Computed values

Task: estimate the r2SCAN+rVV10 result for Ca2CuZn [R3m].
Answer: calculated energy band gap 0.00 eV

Q: What does r2SCAN with HSE06 band edges give for the lead self-interstitial (Pb_i) in PbUO4 (lead uranate) [Pbcm] (in the growth that favours it most) (remark: further charges may be stable)?
A: The formation energy with the Fermi level at midgap is 2.84 eV.

Task: estimate the r2SCAN result for a single copper impurity atom in Fe7C3 [Pnma] (remark: it replaces Fe; with a chemical potential of 0.0 eV for the replaced atom).
Answer: solution enthalpy referenced to the pure solute element 0.79 eV

Task: estimate the r2SCAN with HSE06 band edges result for the hydrogen interstitial (H_i) in Ba2InO3F [P4/nmm] (remark: further charges may be stable).
Answer: (+/-) level relative to the valence band maximum 2.33 eV and (+/-) level's depth below the conduction band minimum 1.29 eV

Task: estimate the r2SCAN+rVV10 with HSE06 band edges result for Ca on Sr's site in Sr2CaP2 [Ibam] (in the growth that favours it most).
Answer: formation energy with the Fermi level at midgap 0.36 eV

Task: estimate the r2SCAN+rVV10 result for the (010) surface of Tl2PbGeS4 [P21/c] (ending in Tl over S, 2 S (out of GeS2), Ge (out of GeS2), TlPb, S, S, TlPb, Tl, S, GeS2 and GeS2, from the bulk band edges).
Answer: electron affinity χ 3.64 eV

Q: What does HSE06 give for the Ba2Cu2O5(110) surface [Pna21] (outermost layer O (out of BaO), subsurface Cu, Ba, a half layer of O, Ba (out of BaO) and BaO, from the bulk band edges)?
A: The electron affinity χ is 2.21 eV.

Task: estimate the r2SCAN+rVV10 result for the random-alloy phase of In0.108Ga0.892P [F-43m].
Answer: formation energy per atom -0.49 eV atom⁻¹